Calculated properties

With CCSD(T)//ωB97X-D3(BJ), we obtain for the gas-phase dissociative electron attachment e⁻ + SnMeCl3 → SnCl3 + CH3⁻ (remark: not checked against measurements) a thermochemical threshold E_th(0 K) of 2.91 eV.
With r2SCAN-D4//ωB97X-D3(BJ), we obtain for the polar dissociation of an isolated TiF4(NH3) molecule to TiF3(NH3)⁺ and F⁻ by electron impact (remark: not checked against measurements) a thermochemical threshold E_th(0 K) of 9.37 eV.
With r2SCAN-D4//ωB97X-D3(BJ), we obtain for the gas-phase dissociative electron attachment e⁻ + Fe(dmbd)(CO)2 → Fe(CO)2⁻ + dmbd (dmbd: 2,3-dimethylbutadiene) (remark: not checked against measurements; a ground state's spin is unsure) a thermochemical threshold E_th(0 K) of 1.45 eV.
With B2GP-PLYP-D3(BJ)//ωB97X-D3(BJ), we obtain for the electron-induced cleavage of a free RuCl2(CO) molecule into neutral RuCl2, the CO⁺ fragment ion and 2 outgoing electrons (remark: not checked against measurements) a thermochemical threshold E_th(0 K) of 15.41 eV.
With r2SCAN-D4//ωB97X-D3(BJ), we obtain for the dissociative attachment process e + RuBr2(CO)4 → Br + RuBr(CO)4⁻ in the gas phase (remark: not checked against measurements) a thermochemical threshold E_th(0 K) of -0.29 eV.
Calculations on the gas-phase dissociative ionization e⁻ + SbH2Ph → SbH2 + Ph⁺ + 2 e⁻ with ωB97M-V//ωB97X-D3(BJ) (remark: not checked against measurements) yield a thermochemical threshold E_th(0 K) of 10.88 eV.
Calculations on the gas-phase dissociative ionization e⁻ + CuCp2 → CuCp + Cp⁺ + 2 e⁻ with PBE0-D3(BJ)//ωB97X-D3(BJ) (remark: not checked against measurements) yield a thermochemical threshold E_th(0 K) of 10.33 eV.
Calculations on the gas-phase dissociative electron attachment e⁻ + BH(NH3) → BH⁻ + NH3 with r2SCAN-D4//ωB97X-D3(BJ) (remark: not checked against measurements; a ground state's spin is unsure) yield a thermochemical threshold E_th(0 K) of 0.62 eV.
Calculations on the gas-phase dissociative electron attachment e⁻ + SiPh(OMe)3 → SiPh(OMe)2 + OCH3⁻ with ωB97M-V//ωB97X-D3(BJ) (remark: not checked against measurements) yield a thermochemical threshold E_th(0 K) of 3.83 eV.
Calculations on the gas-phase dissociative ionization e⁻ + MoO2Br2 → MoOBr2 + O⁺ + 2 e⁻ with PBE0-D3(BJ)//ωB97X-D3(BJ) (remark: not checked against measurements) yield a thermochemical threshold E_th(0 K) of 19.66 eV.
With PBE0-D3(BJ)//ωB97X-D3(BJ), we obtain for the gas-phase dissociative ionization e⁻ + P(tBu)Cl2 → PCl2 + tBu⁺ + 2 e⁻ (remark: not checked against measurements) a thermochemical threshold E_th(0 K) of 9.32 eV.
Calculations on the gas-phase dissociative ionization e⁻ + SnMe2(tBu) → SnMe(tBu)⁺ + CH3 + 2 e⁻ with ωB97M-V//ωB97X-D3(BJ) (remark: not checked against measurements) yield a thermochemical threshold E_th(0 K) of 8.90 eV.
With PBE0-D3(BJ)//ωB97X-D3(BJ), we obtain for the gas-phase reaction e + HSCH2CH2SH → HSCH2CH2S + H⁺ + 2e (parent molecule: 1,2-ethanedithiol) (remark: not checked against measurements) a thermochemical threshold E_th(0 K) of 17.20 eV.
With r2SCAN-D4//ωB97X-D3(BJ), we obtain for the formation of the SiH3⁺/P(SiH3)⁻ ion pair in electron collisions with free P(SiH3)2 molecules (remark: not checked against measurements) a thermochemical threshold E_th(0 K) of 9.50 eV.
Calculations on the gas-phase dissociative electron attachment e⁻ + HfH2F → HfH2 + F⁻ with B2GP-PLYP-D3(BJ)//ωB97X-D3(BJ) (remark: not checked against measurements; a structure keeps a stray imaginary mode) yield a thermochemical threshold E_th(0 K) of 3.80 eV.
Calculations on the gas-phase dissociative electron attachment e⁻ + Ni(NMe2) → Ni⁻ + NMe2 with B2GP-PLYP-D3(BJ)//ωB97X-D3(BJ) (remark: not checked against measurements; the double hybrid and the other functionals disagree; spin-contaminated; an electronic state is unsure) yield a thermochemical threshold E_th(0 K) of 0.33 eV.
With PBE0-D3(BJ)//ωB97X-D3(BJ), we obtain for the gas-phase ion-pair formation e⁻ + NbOF → NbO⁺ + F⁻ + e⁻ (remark: not checked against measurements) a thermochemical threshold E_th(0 K) of 9.67 eV.
Calculations on the gas-phase dissociative electron attachment e⁻ + Mg(OH)(OEt) → Mg(OH) + OEt⁻ with CCSD(T)//ωB97X-D3(BJ) (remark: not checked against measurements) yield a thermochemical threshold E_th(0 K) of 2.50 eV.
Calculations on the gas-phase dissociative electron attachment e⁻ + B(allyl)Me2 → B(allyl)Me⁻ + CH3 with CCSD(T)//ωB97X-D3(BJ) (remark: not checked against measurements) yield a thermochemical threshold E_th(0 K) of 2.54 eV.
With ωB97M-V//ωB97X-D3(BJ), we obtain for the gas-phase dissociative ionization e⁻ + SiMe3(SH) → SiMe3⁺ + SH + 2 e⁻ (remark: not checked against measurements) a thermochemical threshold E_th(0 K) of 10.17 eV.
Calculations on the gas-phase DEA reaction PbH3 + e⁻ → PbH2 + H⁻ with PBE0-D3(BJ)//ωB97X-D3(BJ) (remark: not checked against measurements) yield a thermochemical threshold E_th(0 K) of 0.75 eV.
With r2SCAN-D4//ωB97X-D3(BJ), we obtain for the gas-phase dissociative electron attachment e⁻ + SiPhF2 → SiPhF⁻ + F (remark: not checked against measurements) a thermochemical threshold E_th(0 K) of 4.21 eV.
With r2SCAN-D4//ωB97X-D3(BJ), we obtain for the gas-phase ion-pair formation e⁻ + BrCl → Br⁺ + Cl⁻ + e⁻ (remark: not checked against measurements) a thermochemical threshold E_th(0 K) of 10.48 eV.
With B2GP-PLYP-D3(BJ)//ωB97X-D3(BJ), we obtain for the gas-phase dissociative electron attachment e⁻ + Al(O)Me → AlMe + O⁻ (remark: not checked against measurements) a thermochemical threshold E_th(0 K) of 3.90 eV.